* low-density a-InGaZnO₄ (ρ = 5.24 g/cm³), O atom (bonded to 4 In; 3.50 Å from the defect) at interstitial H (charge +1; as a hydroxyl; nearest metals Ga at 2.4 Å, In at 2.6 Å, Zn at 3.2 Å, Zn at 3.4 Å and Ga at 3.8 Å): LAK on r2SCAN geometries (remark: such values missed their lab check; a learned potential made the glass; the structure isn't a minimum in HSE06) ¹⁷O C_Q 1.27 MHz
* amorphous In-Ga-Zn oxide (In:Ga:Zn = 5:1:3), O atom (bonded to 3 In and 1 Zn; 3.43 Å from the defect) at an O vacancy (charge 0; the missing O was bonded to 3 In; nearest metals In at 2.0 Å, Zn at 2.2 Å, In at 2.4 Å, In at 2.5 Å and In at 2.9 Å): HSE06 on r2SCAN geometries (remark: such values missed their lab check; a learned potential made the glass; the structure isn't a minimum in HSE06; it may ionize in a larger cell) ¹⁷O C_Q 1.44 MHz
* amorphous In-Ga-Zn oxide (In:Ga:Zn = 4:1:1), O atom (bonded to 3 In and 1 Zn; 3.04 Å from the defect) at interstitial H (charge +1; as a hydroxyl; nearest metals Zn at 2.3 Å, In at 2.6 Å, Ga at 2.7 Å, In at 2.7 Å and In at 2.9 Å): LAK on r2SCAN geometries (remark: such values missed their lab check; a learned potential made the glass; includes a lasting rearrangement of the glass) ¹⁷O C_Q -1.71 MHz
* amorphous In-Zn oxide (In:Zn = 5:1), O atom (bonded to 3 In; 3.62 Å from the defect) at interstitial H (charge -1; as a hydroxyl; nearest metals Zn at 2.4 Å, Zn at 2.5 Å, In at 2.7 Å, In at 2.7 Å and In at 3.5 Å): HSE06 on r2SCAN geometries (remark: such values missed their lab check; a learned potential made the glass; it may ionize in a larger cell; metals trap two of the electrons, and in HSE06 such forms are almost never as stable as charge +1; includes a lasting rearrangement of the glass) ¹⁷O C_Q 5.13 MHz